Crystal	Space group	Case	Functional	Remark	Result
wurtzite aluminium nitride	P6₃mc	vacancy–S defect pair (Va_Al–S_N), spin magnetic moments of 1 and 0 μB in charge states -1 and -2, respectively	HISS	such values missed their lab check	emission linewidth at 0 K for electron capture by the -1 charge state 0.60 eV; free-to-bound emission linewidth at 0 K (hole capture in charge state -2) 0.59 eV
Se at the Cu(111)/TiN(111) coincidence interface with N-terminated TiN	-	area per solute 0.66 nm², supercell with 4:3 surface cells, rotation angle 30°, in-plane strains in TiN of -2.4% and -2.4%	RPBE	the same calculation in r2SCAN missed its lab check; an idealized interface, with no sites tried inside the TiN	change in Griffith work of interfacial separation per solute atom (Rice-Wang, negative if embrittling), solute on the copper fracture surface -2.11 eV
hexagonal gallium mononitride	-	Sc–Cd defect pair (Sc_Ga–Cd_Ga), charge -1, atom: N with 2 Ga at 1.88 to 1.89 Å, 1 Sc at 2.01 Å and 1 Cd at 2.18 Å, 2.0 Å from the defect	r2SCAN ΔSCF	such values missed their lab check	N 1s XPS chemical shift relative to the defect-free host -1.32 eV; initial-state N 1s binding-energy shift with respect to the pristine crystal -1.28 eV; final-state contribution to the N 1s core-level shift relative to the perfect crystal -0.04 eV
cubic diamond (carbon)	-	substitutional Se (Se_C), net spin moment: 1 μB for charge -1, 0 μB for charge -2, metastable defect configuration for charge -1	DFT (r2SCAN)	-	ΔQ in the one-dimensional configuration coordinate diagram (-1/-2) 1.85 amu^½ Å; largest atomic displacement between the -1 and -2 charge states 0.28 Å
baddeleyite-type hafnium(IV) oxide	-	S–Ca defect pair (S_O–Ca_Hf), charge -1, spin 1/2, on the O site with 3 Hf at a mean 2.08 Å, about C1 symmetry, nucleus: O with 2 Hf at 1.97 to 2.03 Å and 1 Ca at 2.22 Å, 3.11 Å from the atom with the most spin	r2SCAN on HSE06 geometries	this charge is never the stable one	electric quadrupole interaction constant eQV_zz/h of O-17 -1.07 MHz; local spin population from Voronoi analysis 0.019 electrons
amorphous In-Ga-Zn-O (In:Ga:Zn = 5:1:6)	-	In atom (bonded to 6 O; 3.48 Å from the defect) at interstitial H (charge -1; as H on metal; nearest metals Zn at 1.7 Å, Zn at 1.8 Å, Zn at 2.9 Å, Zn at 2.9 Å and In at 3.1 Å)	DFT (r2SCAN)	such values missed their lab check, which had only other elements; a learned potential made the glass; usually not the lowest form at this charge	indium-115 quadrupolar coupling C_Q 138 MHz; EFG asymmetry parameter η 0.84
orthorhombic Pca2_1 ZrO₂ with Y and Gd on 3.12% and 3.12% of the cation sites and compensating V_O on 1.56% of the O sites	-	relaxed lattice parameters and positions (zero stress), one Zr₃₀YGdO₆₃ SQS, no configurational averaging	DFT-LDA	-	mean static dielectric constant at fixed strain 25.0; static dielectric tensor component ε_11 at fixed strain, with 1 along the long axis a 21.2; ε_b at fixed strain (static) 26.3; low-frequency dielectric constant along [001], the polar axis, at constant strain 27.7
hydroxylated α-Al2O3(0001), with 5.1 terminal OH and 5.1 bridging OH per nm²	-	recoil ejection of Al(OH) from the surface, 14.98 eV center-of-mass recoil of Al(OH) along the outward normal, with its Al atom 2.31 Å below the highest atom and 3 Al-O bonds to the substrate, cell area 1.37 nm², T = 0 K, one trajectory	r2SCAN molecular dynamics	-	force pulling the Al(OH) fragment back toward the surface at 6.62 fs 6.56 eV/Å; force pulling the Al(OH) fragment back toward the surface at 13.56 fs 8.20 eV/Å; force pulling the Al(OH) fragment back toward the surface at 23.37 fs 7.58 eV/Å; force pulling the Al(OH) fragment back toward the surface at 35.37 fs 2.56 eV/Å; force pulling the Al(OH) fragment back toward the surface at 54.87 fs 1.65 eV/Å; force pulling the Al(OH) fragment back toward the surface at 80.32 fs 0.26 eV/Å
added Li atom in a-GeS₂	-	total charge +1, E_F halfway between the band edges, sample mean over cells with the metal at each cell's lowest-energy site	HSE06 on r2SCAN geometries	not checked against measurements; a learned potential made the glass; the guest binds to a flaw of the glass in some cells; the glass settled further in some cells	formation energy with μ_Li set to the energy of an isolated Li atom -3.30 eV
OH-terminated α-cristobalite SiO₂(101) with 4.9 single Si-OH groups per nm²	-	band of the C-H stretch of CH bonded to two C and Hf (5 modes per cell) at the reacting site before the step O-Hf(C5H5)(OH)2* + H2O → O-Hf(OH)3* + CpH (earlier: HfCp(NMe2)3 binds at O-H and loses NMe2 as HNMe2, then H2O replaces the grafted group's NMe2 with OH, releasing HNMe2 (twice)), A_cell = 1.6 nm²	rev-vdW-DF2	not checked against measurements	infrared intensity I_⊥ (per cell, field perpendicular to the surface plane) 0.7 km/mol
InP (110) surface, bare before adsorption, with 12.2 × 10¹⁴ I atoms/cm² adsorbed	-	removal of one surface atom as InI(g), A = 1.47 nm² per surface cell	rev-vdW-DF2//r2SCAN+rVV10	not checked against measurements; a lower structure may exist; a rebuilt layer, which a real surface needn't reach; an upper bound	removal energy at the easiest site found, with any ligands taken from the surface 1.07 eV
gas-phase dissociative ionization e⁻ + Nb(OEt)2 → Nb(OEt)⁺ + OEt + 2 e⁻	-	-	CCSD(T)//ωB97X-D3(BJ)	not checked against measurements; a structure keeps a stray imaginary mode	thermochemical onset at 0 K 11.32 eV
SiC(CH₃)(NCH₃)₂ on the Ni/Si-terminated NiSi(010) surface (b < a < c setting)	-	-	rev-vdW-DF2	the surface itself rearranges; a pose that displaces a surface atom is lower	r(C–Si) within the adsorbate 1.99 Å
amorphous Ta2O5 with 4.7 OH per nm²	-	reaction O-AlMe2* + H2O → O-AlMe(OH)* + CH4 (co-reactant's ligand exchange; following O-H* + AlMe3 → O-AlMe2* + CH4; the grafted Al is bonded to one O and one OH of the surface), 1.27 nm² cell	r2SCAN+rVV10	one patch of a glass that a learned potential made	theoretical electronic gap of the thin slab model with its surface states prior to the reaction step 2.45 eV; theoretical thin-slab band gap with surface states for the product surface after any gaseous product has desorbed 2.96 eV
adsorbed Si₂H₆ on bare Cu(100)	-	molecular adsorption, coverage 0.99 nm⁻²	RPBE	at best metastable, as a reacted form is lower in r2SCAN+rVV10	shortest Si(adsorbate)-Cu(surface) bond length 2.39 Å
CF₂O* dissociation to CF₂* + O* at the (100) surface of iridium	-	-	harmonic transition-state theory on RPBE//rev-vdW-DF2	-	lg(k_rev/s⁻¹) at 300 °C, site-normalised, unit coverages 5.5; log10 of the reactive sticking coefficient at 300 °C -11.3
(Bi + Ta)-doped rutile TiO₂ (16-f.u. cell, Ti sites substituted with 1 Bi and 1 Ta)	-	lowest-energy config. found, stress = 0, SG P1, ideal rutile axes, a ≤ b	DFT (PBEsol)	not checked against measurements; the rutile cell can't hold a distortion that may lower it; functionals disagree on how polar it is; undoped rutile TiO2 comes out much too soft; includes local shifts around the defects	average polar shift of Ti in the a direction 0.021 Å; polar displacement parallel to b averaged over titanium sites 0.022 Å; average polar shift of Ti in the c direction 0.027 Å
a-In-Ga-O (cation ratio In:Ga = 3:1)	-	In atom (with a share of the trapped electrons; neighbours O at 2.15, 2.23 and 2.44 Å; H at 1.99 Å; nearest metal In at 2.95 Å; 1.55 Å from the defect) at an O vacancy with one H 2.6 Å away (charge -1; as H on metal; the missing O was bonded to 3 In; the metals nearest to the vacant site are In at 1.6 Å, In at 2.2 Å, In at 2.5 Å, In at 2.8 Å and Ga at 3.0 Å)	HSE06 on r2SCAN geometries	such values missed their lab check, which had only other elements; a learned potential made the glass; it may ionize in a larger cell; metals trap two of the electrons, and in HSE06 such forms are almost never as stable as charge +1	indium-115 quadrupolar coupling C_Q -336 MHz; EFG asymmetry parameter η 0.53
amorphous In-Ga-Zn-O (In:Ga:Zn = 1:4:1)	-	O atom (bonded to 1 In, 1 Ga and 1 Zn; to 1 In, 2 Ga and 1 Zn without the defect; 3.40 Å from the defect) at an O vacancy holding two H (charge +2; as one H on metal and a hydroxyl; the missing O was bonded to 2 Ga and 1 Zn; nearest metals Ga at 1.9 Å, Ga at 2.2 Å, Zn at 2.6 Å, Ga at 3.0 Å and Ga at 3.6 Å)	LAK on r2SCAN geometries	such values missed their lab check; a learned potential made the glass	electric quadrupole coupling constant C_Q of the O-17 nucleus 3.93 MHz
CuAu-I ordered In₀.₅Ga₀.₅As	-	vanadium-on-Ga substitution, ordered alloy, lowest-energy configuration for each charge state	DD-r2SCAN	not checked against measurements	Ω_rel at q = 0 1.5 Å3; slope of the defect formation energy versus biaxial strain in the (001) plane (tensile positive) for charge state 0 -21 meV/%; slope of the formation energy with tensile strain under uniaxial stress along [100] of the tetragonal cell, charge 0 -10 meV/%
amorphous In-Ga-Zn-O (In:Ga:Zn = 10:1:1)	-	O atom (bonded to 2 In and 1 Ga at 1.80 to 2.10 Å), pristine, quenched model 6	LAK on r2SCAN geometries	such values missed their lab check; a learned potential made the glass	electric quadrupole coupling constant C_Q of the O-17 nucleus 4.84 MHz
dissociation of adsorbed cyclo[CH(SiH₂)CHCHCHCH] into adsorbed Cp and SiH₂ on the Si-terminated HfSi(210) surface (lattice parameters b < c < a)	-	-	RPBE//rev-vdW-DF2	-	E_a from the adsorbed reactant 0.02 eV
reactant complex of the gas-phase abstraction Ni(tmeda)Cl2 + F → Ni(CH3N(CH2)CH2CH2N(CH3)CH3)Cl2 + HF	-	doublet; tmeda: tetramethylethylenediamine	ωB97M-V//ωB97X-D3(BJ)	not checked against measurements; spin-contaminated	enthalpy at 298 K with respect to the infinitely separated reactants -183.3 kJ mol⁻¹
clean rutile GeO₂(110) slab	-	ordered monolayer of the alcohol C18H38O (R-OH → RO* + H*, R = octadecyl, H* on a surface anion), 4.2 molecules per square nanometre, with 3 in the computational cell	rev-vdW-DF2	this kind of calculation missed its lab check; sensitive to the slab's thickness; such tilts were far too large; protons moved, so the layer isn't quite the equation's product	average inclination of the tails to the substrate normal 43.7 °
SiMe3(NMe2) adsorbed on 4H-SiC(000-1), with one H on each top C atom	-	molecular adsorption, coverage 1.02 nm⁻²	r2SCAN+rVV10	-	E_def,surf 0.00 eV; adsorbate deformation energy 0.00 eV; interaction energy of adsorbate and substrate frozen in their adsorbed geometries -0.49 eV; nonlocal vdW term of the adsorption energy -0.40 eV
the reaction Ti(N(CH3)2)2(HCl)N* → Ti(N(CH3)2)2N* + HCl* on N/Ti-terminated TiN(100)	-	-	rev-vdW-DF2	this method missed its lab check; only an estimate, as no saddle converged; a reactant or product has no intact minimum	E_a from the adsorbed reactant 0.54 eV
HfSiO₄ (hafnium(IV) silicate)	I4₁/amd	vacancy–Si defect pair (Va_O–Si_Hf), charge -1, spin 1/2, about C1 symmetry, nucleus: O with 2 Si at 1.65 to 1.75 Å and 1 Hf at 2.35 Å, 1.75 Å from the atom with the most spin	PBEsol on HSE06 geometries	-	isotropic hyperfine interaction with the oxygen-17 nucleus -74.2 MHz; ¹⁷O anisotropic HFCC A_aniso (A∥ = A_iso + 2A_aniso) -7.50 MHz; electric quadrupole interaction constant eQV_zz/h of O-17 -4.67 MHz; local spin population from Voronoi analysis 0.051 electrons
m-ZrO₂(1̄11)-supported Rh_4 cluster (bare support)	-	without surface reaction	DFT (PBEsol)	the same calculation in r2SCAN+rVV10 missed its lab check	ΔE(upright or heaped − flat-lying) -0.85 eV
perovskite SrZrO3 with 2 Sn for Zr in 8 formula units	-	one quasi-random cell, stress-free, space group P21/m, pseudocubic axes a ≤ b ≤ c, single domain at 0 K and fixed strain	DFT-LDA	not checked against measurements	dielectric constant along a between fields of ±1 MV/cm 29.5; dielectric polarisation induced along a by a 1 MV cm⁻¹ field 2.52 μC/cm2; ESD at 1 MV/cm along a 1.26 J/cm³
intermediate of the gas-phase ligand exchange Sc(acac)3 + AlH3 → ScH(acac)2 + AlH2(acac)	-	singlet, with both the old and the new bonds, off the path; acac: acetylacetonate	ωB97M-V//ωB97X-D3(BJ)	not checked against measurements	enthalpy at 298 K with respect to the infinitely separated reactants -112.1 kJ mol⁻¹
Ru₂Al₃	I4/mmm	vacancy-mediated Hf diffusion, from substitutional Hf on the Ru sublattice plus an Ru vacancy, the most stable pair having Hf on an Al site	DFT (r2SCAN)	-	Bader atomic charge of hafnium in the transition-state configuration 1.23 e; magnetic moment of Hf at the transition state 0 μB; V_rel (saddle point) 15.0 Å3; closest Hf-Al contact in the saddle-point configuration 2.70 Å; closest Hf-Ru contact in the saddle-point configuration 2.80 Å
cubic BN (F-43m) with Ge on 3.12% of the B sites (2.7×10²¹ cm⁻³)	-	periodic array of neutral dopants, at the undoped r2SCAN lattice, no spin-orbit coupling	LAK on r2SCAN geometries	the same calculation in HSE06 missed its lab check	optical mass m_opt of the unperturbed host bands filled to the same electron concentration 0.450 m0; rigid-band unscreened plasma energy of the pristine host at equal electron density 2.85 eV